DFT results

Calculations on the reaction cyclo[C(CHC)CHCHCHCH]* → CHCHCHC(CH)CHC* on Rh(111) with RPBE//rev-vdW-DF2 yield a reaction barrier measured from the adsorbed reactant of 1.26 eV.
With rev-vdW-DF2, we obtain for the reaction Mo(CH2CHCH2)(Cp)* → Mo(CH2CHCH2)* + (Cp)* on Mo(110) (remark: this method missed its lab check; close to its periodic image, so may depend on the cell's size; DFT didn't follow the whole path) a reaction barrier measured from the adsorbed reactant of 0.89 eV.
Calculations on *BH<sub>2</sub>Cl → *BHCl + *H over Ru(0001) with rev-vdW-DF2 (remark: this method missed its lab check) yield a reaction barrier measured from the adsorbed reactant of 0.19 eV and a transition-state energy relative to the gas-phase reactant of -2.45 eV.
Calculations on the reaction SiN(C(CH3)(NCH(CH3)2))(CH(CH3)2)* → iPr-amd* + Si* on Ni-terminated δ-Ni2Si(100) (axes b < a < c) (iPr-amd: N,N'-diisopropylacetamidinate) with rev-vdW-DF2 (remark: this method missed its lab check; the surface itself rearranges) yield a reaction barrier measured from the adsorbed reactant of 0.94 eV.
With r2SCAN+rVV10//rev-vdW-DF2, we obtain for the reaction Mo(N(CH3)2)4(NH2)* → Mo(HN(CH3)2)(N(CH3)2)3(NH)* on Mo/N-terminated β-Mo2N(001) (remark: the same calculation in rev-vdW-DF2 missed its lab check; may include the slab's own magnetism) a reaction barrier measured from the adsorbed reactant of 1.22 eV.
With optB88-vdW//rev-vdW-DF2, we obtain for the elementary step AlH<sub>2</sub>F* → AlH<sub>2</sub>* + F* at the Al/Ni-terminated (110) surface of NiAl (remark: the same calculation in rev-vdW-DF2 missed its lab check) a reaction barrier measured from the adsorbed reactant of 0.81 eV and a transition-state energy relative to the gas-phase reactant of -1.13 eV.
Calculations on the reaction SiCH3* → CH3* + Si* on Si-terminated PtSi(011) (axes b < a < c) with rev-vdW-DF2 (remark: this method missed its lab check) yield a reaction barrier measured from the adsorbed reactant of 1.45 eV.
Calculations on *WOCl → *WO + *Cl over W(110) with rev-vdW-DF2 (remark: this method missed its lab check) yield a reaction barrier measured from the adsorbed reactant of 0.73 eV.
With optB88-vdW//rev-vdW-DF2, we obtain for the H-transfer step from adsorbed CH3C(O)CHCCHC to the Ir(111) surface, CH3C(O)CHCCHC* → CH2C(O)CHCCHC* + H* (remark: the same calculation in rev-vdW-DF2 missed its lab check) a reaction barrier measured from the adsorbed reactant of 0.90 eV.
With RPBE//rev-vdW-DF2, we obtain for the reaction CN* → C* + N* on Si-terminated MnP-type RhSi(011) (axes b < a < c) (remark: the barrier may be too low, as DFT didn't follow the whole path) a reaction barrier measured from the adsorbed reactant of 3.82 eV.
With optB88-vdW//rev-vdW-DF2, we obtain for SiH<sub>2</sub>Br* dissociation to SiHBr* and H* on C54-phase TiSi<sub>2</sub>(131) with mixed Si/Ti termination (indexed with a < b < c) (remark: the same calculation in rev-vdW-DF2 missed its lab check; the barrier may be too low, as DFT didn't follow the whole path) a reaction barrier measured from the adsorbed reactant of 0.49 eV.
Calculations on the reaction CH2CCHCC* → CHCCHCC* + H* on Sc/Si-terminated ScSi(010) (axes c < a < b) with optB88-vdW//rev-vdW-DF2 (remark: the same calculation in rev-vdW-DF2 missed its lab check) yield a reaction barrier measured from the adsorbed reactant of 1.00 eV.
Calculations on the reaction Co(acac)* → Co(CH3C(O)CHC(CH2)O)* + H* on Co/Si-terminated CoSi(100) (acac: acetylacetonate) with r2SCAN+rVV10//rev-vdW-DF2 (remark: the same calculation in rev-vdW-DF2 missed its lab check; the energy of spin polarization is rev-vdW-DF2's; the slab's lower magnetic state isn't used) yield a reaction barrier measured from the adsorbed reactant of 0.76 eV.
Calculations on the reaction Sc(Me-amd)* → Sc* + Me-amd* on Al/Sc-terminated Al3Sc(111) (Me-amd: N,N'-dimethylacetamidinate) with rev-vdW-DF2 (remark: this method missed its lab check) yield a reaction barrier measured from the adsorbed reactant of 1.77 eV.
Calculations on the dissociation step *Ti(HI)(NH)I<sub>2</sub> → *Ti(NH)I<sub>2</sub> + *HI on the (100) facet of TiN terminated by both N and Ti with r2SCAN+rVV10//rev-vdW-DF2 (remark: the same calculation in rev-vdW-DF2 missed its lab check; the top lies below the separated reactants or products) yield a reaction barrier measured from the adsorbed reactant of 0.05 eV.
With RPBE//rev-vdW-DF2, we obtain for the reaction SiClF* → SiCl* + F* on Si-terminated tetragonal MoSi2(112) (remark: the saddle has no imaginary mode on a rigid slab; the surface itself rearranges) a reaction barrier measured from the adsorbed reactant of 0.80 eV.
Calculations on I atom transfer from adsorbed SiBrI<sub>2</sub> to the Si-terminated NbSi<sub>2</sub>(10-12) surface, leaving SiBrI* with optB88-vdW//rev-vdW-DF2 (remark: the same calculation in rev-vdW-DF2 missed its lab check) yield a reaction barrier measured from the adsorbed reactant of 0.07 eV.
Calculations on the elementary step SiH<sub>3</sub>I* → SiH<sub>2</sub>I* + H* at the Si/Ti-terminated (0001) surface of Ti<sub>5</sub>Si<sub>3</sub> with r2SCAN+rVV10//rev-vdW-DF2 (remark: the same calculation in rev-vdW-DF2 missed its lab check; run without spin, with rev-vdW-DF2's change with spin added; the program warned about an electronic state; an adsorbate has partly split; the barrier may be too low, as DFT didn't follow the whole path; it probably has a faster way to split) yield a reaction barrier measured from the adsorbed reactant of 0.40 eV.
With rev-vdW-DF2, we obtain for the dissociation of adsorbed CHC into adsorbed C2 and H on Ni/Si-terminated NiSi(010) (b < a < c setting) (remark: this method missed its lab check; the surface itself rearranges) a reaction barrier measured from the adsorbed reactant of 1.04 eV.
Calculations on the surface reaction AlCl(ads) → Al(ads) + Cl(ads) on Co(0001) with RPBE//rev-vdW-DF2 yield a reaction barrier measured from the adsorbed reactant of 1.09 eV and a transition-state energy relative to the gas-phase reactant of -1.15 eV.
With optB88-vdW//rev-vdW-DF2, we obtain for the reaction CHNH* → CNH* + H* on Ni(111) (remark: the same calculation in rev-vdW-DF2 missed its lab check) a reaction barrier measured from the adsorbed reactant of 0.82 eV.